Simulation summary

Crystal & Case & Functional & Remark & Result \\
\hline
Cl transfer from adsorbed SiCl$_2$F$_2$ to the Si/Ti-terminated C54-TiSi$_2$(131) surface (unit cell with a < b < c) to give SiClF$_2$* and Cl* & - & r²SCAN+rVV10//rev-vdW-DF2 & the same calculation in rev-vdW-DF2 missed its lab check & energy barrier for the surface reaction from the adsorbed initial state 0.23 eV; E$_{TS}$ − E(gas-phase reactant) -0.55 eV \\
*SiHI → *SiH + *I over Mo(321) & - & r²SCAN+rVV10//rev-vdW-DF2 & the same calculation in rev-vdW-DF2 missed its lab check; the saddle is mainly another motion than the bond's breaking & energy barrier for the surface reaction from the adsorbed initial state 0.15 eV \\
elementary step AlCl3F* → AlCl2F* + Cl* on the Al-terminated (110) surface of γ-TiAl & - & rev-vdW-DF2 & this method missed its lab check & energy barrier for the surface reaction from the adsorbed initial state 0.01 eV \\
surface step PH* -> H* + P* on MnP-type RhSi (011), Si-terminated, in the b < a < c axis setting & - & optB88-vdW//rev-vdW-DF2 & the same calculation in rev-vdW-DF2 missed its lab check & energy barrier for the surface reaction from the adsorbed initial state 0.56 eV \\
elementary step *HCHO → *HCO + *H on the Ni/Si-terminated (010) facet of NiSi in the cell setting with b < a < c & - & rev-vdW-DF2 & this method missed its lab check & energy barrier for the surface reaction from the adsorbed initial state 0.88 eV; E$_{TS}$ − E(gas-phase reactant) -1.50 eV \\
elementary step CH$_2$NH* + * → CH$_2$* + NH* on Al-terminated Al$_3$Ti(110) & - & optB88-vdW//rev-vdW-DF2 & the same calculation in rev-vdW-DF2 missed its lab check & energy barrier for the surface reaction from the adsorbed initial state 1.00 eV; E$_{TS}$ − E(gas-phase reactant) -0.64 eV \\
reaction Ir(hfac)(CO)* → Ir(hfac)* + CO* on Ir(111) & hfac: hexafluoroacetylacetonate & r²SCAN+rVV10//rev-vdW-DF2 & the same calculation in rev-vdW-DF2 missed its lab check & energy barrier for the surface reaction from the adsorbed initial state 0.65 eV \\
*SiHF → *SiH + *F over Rh(211) & - & rev-vdW-DF2 & this method missed its lab check & energy barrier for the surface reaction from the adsorbed initial state 1.14 eV \\
reaction Al(N(CH3)2)2(Me-amd)* → Al(N(CH3)2)(Me-amd)* + N(CH3)2* on Al-terminated RuAl(100) & Me-amd: N,N'-dimethylacetamidinate & optB88-vdW//rev-vdW-DF2 & the same calculation in rev-vdW-DF2 missed its lab check & energy barrier for the surface reaction from the adsorbed initial state 0.97 eV; E$_{TS}$ − E(gas-phase reactant) -2.03 eV \\
*AlH(CH$_3$)$_2$ → *Al(CH$_3$)$_2$ + *H on theta-CuAl$_2$(001) (Al-terminated) & - & optB88-vdW//rev-vdW-DF2 & the same calculation in rev-vdW-DF2 missed its lab check; the top lies below the separated reactants or products & energy barrier for the surface reaction from the adsorbed initial state 0.43 eV; E$_{TS}$ − E(gas-phase reactant) -1.13 eV \\
the reaction AlH3Cl* → AlH3* + Cl* on Al/Rh-terminated RhAl(110) & - & rev-vdW-DF2 & this method missed its lab check & energy barrier for the surface reaction from the adsorbed initial state 0.53 eV \\
W(C$_2$H$_5$)Cl$_4$* → WCl$_4$* + C$_2$H$_5$* on W(110) & - & optB88-vdW//rev-vdW-DF2 & the same calculation in rev-vdW-DF2 missed its lab check; only an estimate, as no saddle converged & energy barrier for the surface reaction from the adsorbed initial state 0.45 eV \\
CH$_3$NH* → CH$_2$NH* + H* on the Si-terminated NiSi$_2$(111) surface & - & r²SCAN+rVV10//rev-vdW-DF2 & the same calculation in rev-vdW-DF2 missed its lab check & energy barrier for the surface reaction from the adsorbed initial state 1.09 eV \\
reaction Co(tmeda)Cl* → CoCl* + tmeda* on Si-terminated CoSi2(111) & tmeda: tetramethylethylenediamine & optB88-vdW//rev-vdW-DF2 & the same calculation in rev-vdW-DF2 missed its lab check; only an estimate, as no saddle converged & energy barrier for the surface reaction from the adsorbed initial state 0.22 eV \\
Al–ligand bond cleavage in Al(N(CH$_3$)$_3$)* to give Al* + N(CH$_3$)$_3$* on Ni(111) & - & r²SCAN+rVV10//rev-vdW-DF2 & the same calculation in rev-vdW-DF2 missed its lab check & energy barrier for the surface reaction from the adsorbed initial state 1.04 eV \\
Mo(NH$_3$)I* → MoI* + NH$_3$* on the Mo/N-terminated β-Mo$_2$N(001) surface & - & rev-vdW-DF2 & this method missed its lab check & energy barrier for the surface reaction from the adsorbed initial state 0.76 eV \\
the reaction Ti(CH3CH(CH3)O)* → Ti(CH3C(CH3)O)* + H* on N/Ti-terminated TiN(100) & - & RPBE//rev-vdW-DF2 & the barrier may be too low, as DFT didn't follow the whole path; the top lies below the separated reactants or products & energy barrier for the surface reaction from the adsorbed initial state 0.77 eV \\
the reaction CH3C(CH3)CH3* → CH3C(CH2)CH3* + H* on Ru(0001) & - & optB88-vdW//rev-vdW-DF2 & the same calculation in rev-vdW-DF2 missed its lab check; the saddle is mainly another motion than the bond's breaking & energy barrier for the surface reaction from the adsorbed initial state 0.41 eV \\
the reaction Ta(N(CH3)2)3(NH3)* → Ta(HN(CH3)2)(N(CH3)2)2(NH2)* on N-terminated ε-TaN(10-11) & - & optB88-vdW//rev-vdW-DF2 & the same calculation in rev-vdW-DF2 missed its lab check & energy barrier for the surface reaction from the adsorbed initial state 0.85 eV \\
CH$_3$CH$_2$CH$_2$(ads) → CH$_3$CH$_2$CH(ads) + H(ads) on Si-terminated PtSi(011) (axes b < a < c) & - & rev-vdW-DF2 & this method missed its lab check; the barrier may be too low, as DFT didn't follow the whole path & energy barrier for the surface reaction from the adsorbed initial state 1.71 eV \\
*CF$_3$ → *CF$_2$ + *F over Cu(111) & - & r²SCAN+rVV10//rev-vdW-DF2 & the same calculation in rev-vdW-DF2 missed its lab check & energy barrier for the surface reaction from the adsorbed initial state 0.36 eV \\
acetylacetonate dissociation into CH$_3$CCHC(CH$_3$)O and O on the Al/Sc-terminated (111) surface of Al$_3$Sc & acac: acetylacetonate & rev-vdW-DF2 & this method missed its lab check & energy barrier for the surface reaction from the adsorbed initial state 0.28 eV \\
elementary step CH$_2$NH* + * → CH$_2$* + NH* on Si-terminated NbSi$_2$(10$\bar{1}$2) & - & RPBE//rev-vdW-DF2 & the surface itself rearranges & energy barrier for the surface reaction from the adsorbed initial state 1.05 eV; E$_{TS}$ − E(gas-phase reactant) -0.08 eV \\
the reaction CH3OH* → CH2OH* + H* on Ni-terminated δ-Ni2Si(100) (axes b < a < c) & - & optB88-vdW//rev-vdW-DF2 & the same calculation in rev-vdW-DF2 missed its lab check & energy barrier for the surface reaction from the adsorbed initial state 1.04 eV; E$_{TS}$ − E(gas-phase reactant) 0.18 eV \\